I4K2O20U3 (space group P-1, no. 2) by r2SCAN with spin–orbit coupling => E_g (r2SCAN+SOC) 1.91 eV
Ge2LaYZn2 (space group P6_3/mmc, no. 194) by r2SCAN => unscreened free-electron (Drude) plasma energy 2.28 eV, lowest bare plasma energy over all polarisations 1.79 eV, lowest volume plasmon energy E_p 14.06 eV, solar absorptivity of the opaque material 50 %, VLT (10 nm film) 24 %, hyperbolic window width 0.03 eV
tetragonal erbium pyrogermanate by r2SCAN shifted to the HSE06 gap => ordinary-ray index of refraction at a wavelength of 589 nm 1.84, n_c(589 nm) 1.82; vs measured: Er2Ge2O7 (α): refractive index = 1.89
Ca2O8Tc3 (space group C2/m, no. 12) by r2SCAN shifted to the HSE06 gap => refractive index in the long-wavelength limit 2.28, electronic contribution to the dielectric constant 5.19, 589 nm refractive index 2.40, long-wavelength refractive-index anisotropy 0.360, Δn at 589 nm 0.468, reciprocal dispersive power 12
Ga2H2Sr (space group P-3m1, no. 164) by r2SCAN => modulus of rigidity 46.7 GPa, E 107 GPa, lateral contraction ratio ν 0.15, D_calc 4.86 g/cc, bulk modulus −V(∂P/∂V) 47.9 GPa, universal anisotropic index 0.59
RbK5Bi2 (space group P3m1) by r2SCAN+rVV10 => formation energy -0.50 eV atom⁻¹
Ca2Cl9Cs3Cu (space group C2/m, no. 12) by r2SCAN+rVV10 => electron effective mass m* 8.00 m_e
BaO6 (space group Pbca, no. 61) by r2SCAN => 5p orbital population per Ba atom (occupied states) 6.0, E_F-referenced center of mass of the occupied Ba 5p partial DOS -12.34 eV, 2p orbital population per O atom (occupied states) 4.0, E_F-referenced center of mass of the occupied O 2p partial DOS -5.24 eV
lanthanum diarsenide (LaAs2) (space group Cmce, no. 64) by r2SCAN+rVV10 => mean net atomic charge of La from Bader analysis 1.60 e, mean net atomic charge of As from Bader analysis -0.80 e
Al2AuLa (space group Cmcm, no. 63) by r2SCAN => optical reflectivity R at 450 nm 59 %, optical reflectivity R at 550 nm 61 %, optical reflectivity R at 633 nm 57 %, optical reflectivity R at 650 nm 56 %
CaSbTe2 (space group P4/mmm, no. 123) by r2SCAN+rVV10 => hyperbolic window width 0.00 eV, average interband ε₂ between 800 and 2500 nm 3.2
ordered LaIr2Sn0.5Si1.5 (space group P-4m2, no. 115) by r2SCAN => EFG tensor eigenvalue V_zz for La 9.16 ×10²¹ V/m², asymmetry parameter of the electric field gradient at La 0.03, magnitude of C_Q(La) 45.6 MHz, highest nuclear quadrupole resonance frequency of lanthanum 9.78 MHz, EFG tensor eigenvalue V_zz for Sn -12.7 ×10²¹ V/m², asymmetry parameter of the electric field gradient at Sn 0.00